formula; symmetry; system; measured; method; remark; result
TeCl3; Cm, monoclinic; under an applied pressure of 4 GPa; -; rVV10; -; lowest optical-branch frequency at the BZ center (negative for an imaginary mode) 58.27 cm^-1
AuInSn; Pmn21; -; -; HSE06; -; average volume per atom 24.4 Å³/atom
Mg2PbSnSe4; Pmm2, orthorhombic; -; -; WC; -; calculated direct band gap 0.893 eV
WRu2Cu; Ama2, orthorhombic; -; -; HSE06; -; calculated energy gap 0.00 eV
CuGeF6; P-1, triclinic; -0.5% (001) biaxial strain; -; r2SCAN; -; total magnetic moment per atom 0.12 μB/atom
Rb2K2Au4Se3S; Imm2; -; -; r2SCAN; -; "hole effective mass (harmonic mean over directions) 0.848 m_0; maximum zone-centre phonon frequency ω_max of the modelled cell 320.7 cm^-1; ΔH_mix relative to RbKAu2S2 (Amm2) and RbKAu2Se2 (Amm2) 2.966 meV per atom"
TiSeHI; Cm, monoclinic; -; -; rVV10; -; average volume per atom 19.2 Å³/atom
HfCu2In; Fm-3m, cubic; -; -; PET-MAD-S 1.6 (machine-learned potential); -; average volume per atom 16.0 Å³/atom
HfCrSi2C4; P3m1, trigonal; -; -; HISS; -; lowest optical-branch frequency at the BZ center (negative for an imaginary mode) 51.77 cm^-1
MgGeP2O8; C2/m, monoclinic; under uniaxial strain of +2% in the [001] direction, other dimensions fixed; -; B3PW91; -; calculated direct band gap 5.859 eV
TaTiW4Mo2; P-4m2; -; -; HSE06; doubtful: it includes the strain energy of another functional's geometry; formation energy -0.09 eV/atom
V6N; P-31m; -; -; PET-MAD-S 1.6 (machine-learned potential); without LO-TO splitting; top zone-centre optical mode 661 cm^-1
Ti3Si4C7; R3m, rhombohedral; +2% equibiaxial strain in (10-10), other strain components zero; -; r2SCAN; -; static k value 17.4
tetragonal CaCl2; -; -; CaCl2 (Pnnm): band gap = 10.5 eV (single crystal, XPS and quantum yield); GLLB-SC; -; calculated energy gap 9.60 eV
Cd5STe4; R3m, rhombohedral; -; -; r2SCAN; -; average volume per atom 33.2 Å³/atom
Ti4AgZn; P4/mmm, tetragonal; -; -; PBEsol; -; "ρλ perpendicular to the c-axis 17.60 10⁻¹⁶ Ω m²; product of resistivity and electron mean free path along the c direction 19.18 10⁻¹⁶ Ω m²; Poisson's ratio (Voigt–Reuss–Hill average) 0.311; polycrystalline longitudinal sound velocity 5.606 km/s; shear sound speed (polycrystalline) 2.935 km/s; θ_D from elastic constants 386.7 K"
InAl3P3Sb; Pmm2, orthorhombic; +3% equibiaxial strain in (001), other strain components zero; -; HSE06; -; lowest optical-branch frequency at the BZ center (negative for an imaginary mode) 69.31 cm^-1
K5PS; P4/mmm, tetragonal; -; -; r2SCAN; -; formation energy -0.71 eV/atom
Na2CuPS4; I-4, tetragonal; -; -; r2SCAN; -; average volume per atom 20.9 Å³/atom
Sr2CaSe3; P-3m1, trigonal; -; -; M05; -; calculated energy gap 4.17 eV
InGa3P2As2; R3m, rhombohedral; -; -; LDA; doubtful: the gap is so narrow that the bands may be crossed or inverted; calculated direct band gap 0.116 eV
InTe; Fm-3m; -3% uniaxial strain along [111]; -; BLYP; -; "density of states within about 0.2 eV of the Fermi energy 0.605 states/eV per atom; average Fermi velocity 7.717 10⁵ m/s; E_strain 3.665 meV per atom; uniaxial tensile stress (negative in compression) -1.111 GPa"
In5P4Sb; Imm2, orthorhombic; -1.2% (100) biaxial strain; -; OFR2; -; calculated direct band gap 0.293 eV
CaAgCl3; P-31m, trigonal; -; -; SevenNet-0 (machine-learned potential); doubtful: it relaxed to a cell whose proportions differ from the given one's by over 8%; average volume per atom 29.4 Å³/atom
Ge3Si5; R3m, rhombohedral; -; -; PBEsol; -; formation energy 0.01 eV/atom
BaCaAuAs; F-43m, cubic; -; -; PBEsol; -; average volume per atom 26.7 Å³/atom
VRhSb; F-43m, cubic; -; -; r2SCAN; without LO-TO splitting; top zone-centre optical mode 214 cm^-1
SrSn2Ge2; P-3m1, trigonal; -; -; HSE06; -; lowest optical-branch frequency at the BZ center (negative for an imaginary mode) 77.75 cm^-1
WMo3N4; P-3m1, trigonal; -; -; optB88-vdW; -; formation energy -0.73 eV/atom
1T-SnSe2; P-3m1; -; -; HSE06+D3; without LO-TO splitting; top zone-centre optical mode 258 cm^-1
C15 NbCo2; Fd-3m; -; -; MACE-MPA-0 (machine-learned potential); without LO-TO splitting; top zone-centre optical mode 314 cm^-1
CuAu-I ordered InGaAs2; P-4m2, tetragonal; +1% uniaxial deformation along [001]; Ga0.5In0.5As (alloy): band gap = 0.8 eV (polycrystal, 100 K, direct, n = 5e16 to 2.5e18 cm-3, photoconductivity); HSE06; -; calculated energy gap 0.62 eV